{"formula": "Ca2BeGe2O7", "sg": "P-421m", "xc": "r²SCAN", "magnetization M [μB/atom]": 0.00}
{"formula": "LaNi2In", "sg": "Pmma", "case": "(001) surface, no spin", "xc": "r²SCAN", "WF [eV]": 3.56}
{"formula": "Hf2Li", "sg": "P-3m1, trigonal", "xc": "r2SCAN+rVV10", "magnetization M [μB/atom]": 0.00}
{"formula": "PtBaNa(110) surface", "sg": "F-43m, cubic", "xc": "GGA-PBE", "WF [eV]": 2.60}